| Compound | Symmetry | Case | Method | Lowest zone-center optical phonon frequency (negative if imaginary) [cm⁻¹] |
|---|---|---|---|---|
| rhombohedral ordered Cd0.8Hg0.2Se | R3m, rhombohedral | at 8 GPa | Stillinger-Weber (force field) | 35.79 |